First-principles data

compound; case; method; remark; change in work function on coating [eV]
bare Cu(111) surface; ordered monolayer of the alkyne C12H5F17 (R-C≡CH → RCC* + ½ H2, R = 1H,1H,2H,2H-perfluorodecyl), grafting density 3.04 molecules/nm², 1 per simulation cell; optB88-vdW on rev-vdW-DF2 geometries; "this kind of calculation missed its lab check; such changes were mostly too negative; noisy by about 0.05 eV"; -0.38